DFT results

We ran r²SCAN on the antiperovskite AuCa3N(100) surface (terminated by CaAu over Ca2N) and found that its work function Φ is 2.87 eV. When Re on W's site in WMoS4 [Amm2] (in the growth that favours it most) is calculated with r2SCAN+rVV10 with HSE06 band edges, the formation energy in the +1 charge state with the Fermi level at the valence band maximum is -0.08 eV, the formation energy in the 0 charge state with the Fermi level at the valence band maximum is 1.06 eV and the formation energy in the -1 charge state with the Fermi level at the valence band maximum is 2.57 eV. When bromine replacing selenium in orthorhombic Sb2Se3 [No. 62] (site 4c at 0.21 0.25 0.31, in the growth that favours it most) is calculated with r2SCAN+rVV10 with HSE06 band edges, the ΔHf (EF = E_VBM + Eg/2) is 0.24 eV. We ran r2SCAN+rVV10 on ScH2Br [No. 166] and found that its E above hull is 0.0 meV/atom, its energy of cohesion is 3.68 eV atom⁻¹ and its density ρ is 4.01 g cm⁻³. We ran r²SCAN on the Pd2BiO4(01-1) surface [No. 2] (terminated by O over O and Bi and, on the other side, terminated by O over O and 3 Pd) and found that its average surface energy is 1.23 J/m² and its average isotropic surface stress (positive = tensile) is 0.9 N/m. We ran r²SCAN on the Sc5Si2Te(001) surface [No. 140] (terminated by a half-occupied layer of Te over 2 Sc) and found that its E_surf is 0.77 J/m². We ran r2SCAN+rVV10 with HSE06 band edges on nitrogen replacing selenium in Ga5As3Se3 [No. 25] (site 2h at 0.5 0.35 0.28) (remark: further charges may be stable) and found that its unpaired-electron count n_unp at a net charge of 0 is 1 and its unpaired-electron count n_unp at a net charge of -1 is 0.00. When the (001) surface of Gd5Y11O24 [P1] (ending in YO2 over Y2O2, from the bulk band edges) is calculated with r²SCAN, the conduction band minimum below the vacuum level is 0.84 eV. When Zr on Sc's site in Sr2ScGaS5 [Cmc21] is calculated with r2SCAN with HSE06 band edges (remark: further charges may be stable), the ε(+1/0) − Ev is 2.27 eV and the Ec − ε(+1/0) is 0.66 eV. When the NbBiO4(010) surface [No. 36] (terminated by O over Bi, from the bulk band edges) is calculated with HSE, the conduction band minimum below the vacuum level is 3.77 eV. We ran HSE on C6H6CaCl2N2O [No. 7] and found that its computed monolayer bandgap Eg is 4.19 eV. When TaCo2LaBa2O8 [No. 123] is calculated with r²SCAN, the Ta–O nearest-neighbor distance is 1.96 Å, the Co–O nearest-neighbor distance is 2.02 Å, the La–O nearest-neighbor distance is 2.54 Å and the Ba–O nearest-neighbor distance is 2.86 Å.